Calculations on CH3C(CH2)CH3 adsorbed on the Hf/N termination of HfN(100) with detailed balance with unit sticking on rev-vdW-DF2 (remark: this method missed its lab check on binding energies) yield a log10(k_des/s⁻¹) at 200 °C of 7.3, a log10(k_des/s⁻¹) at 300 °C of 9.0 and a log10(k_des/s⁻¹) at 400 °C of 10.1. Calculations on C2H2 on the (100) surface of rhodium with detailed balance with unit sticking on rev-vdW-DF2 (remark: this method missed its lab check on binding energies) yield a log10(k_des/s⁻¹) at 200 °C of -18.3, a log10(k_des/s⁻¹) at 300 °C of -12.1 and a log10(k_des/s⁻¹) at 400 °C of -7.8. Calculations on surface-bound Al(CH3CH(CH2)CH3)2(acac) on RuAl(110) terminated by both aluminum and ruthenium atoms (acac: acetylacetonate) with detailed balance with unit sticking on r2SCAN+rVV10//rev-vdW-DF2 (remark: the same calculation in rev-vdW-DF2 missed its lab check on binding energies; the slab's lower magnetic state isn't used) yield a log10(k_des/s⁻¹) at 200 °C of -10.1, a log10(k_des/s⁻¹) at 300 °C of -4.5 and a log10(k_des/s⁻¹) at 400 °C of -0.5. With detailed balance with unit sticking on rev-vdW-DF2, we obtain for CO/D0_23-ZrAl3(110) (Al-terminated) (remark: this method missed its lab check on binding energies) a log10(k_des/s⁻¹) at 200 °C of 4.8, a log10(k_des/s⁻¹) at 300 °C of 6.6 and a log10(k_des/s⁻¹) at 400 °C of 7.9. Calculations on SiH3CH3 on the Si/Ti-terminated C54 TiSi2(131) surface (a < b < c setting) with detailed balance with unit sticking on rev-vdW-DF2 (remark: this method missed its lab check on binding energies) yield a log10(k_des/s⁻¹) at 200 °C of 4.2, a log10(k_des/s⁻¹) at 300 °C of 6.3 and a log10(k_des/s⁻¹) at 400 °C of 7.7. Calculations on TiF3 adsorbed on Si/Ti-terminated Ti5Si3(0001) with detailed balance with unit sticking on optB88-vdW//rev-vdW-DF2 (remark: the same calculation in rev-vdW-DF2 missed its lab check on binding energies; the program warned about an electronic state) yield a log10(k_des/s⁻¹) at 200 °C of -18.8, a log10(k_des/s⁻¹) at 300 °C of -12.4 and a log10(k_des/s⁻¹) at 400 °C of -8.0. With detailed balance with unit sticking on rev-vdW-DF2, we obtain for CH3NCCH2* on Al-terminated Ni2Al3(10-11) (remark: this method missed its lab check on binding energies) a log10(k_des/s⁻¹) at 200 °C of -14.5, a log10(k_des/s⁻¹) at 300 °C of -8.7 and a log10(k_des/s⁻¹) at 400 °C of -4.6. Calculations on CH3I adsorbed on the Si-terminated HfSi(210) surface (b < c < a) with detailed balance with unit sticking on r2SCAN+rVV10//rev-vdW-DF2 (remark: the same calculation in rev-vdW-DF2 missed its lab check on binding energies) yield a log10(k_des/s⁻¹) at 200 °C of 4.7, a log10(k_des/s⁻¹) at 300 °C of 6.5 and a log10(k_des/s⁻¹) at 400 °C of 7.7.